Calculated properties

We ran DFT-PBEsol on LaNi2Ge2 (I4/mmm) and found that its volume is 16.9 Å³ per atom. When orthorhombic AgInO (#67) is calculated with DFT-PBE, the volume is 20.7 Å³ per atom.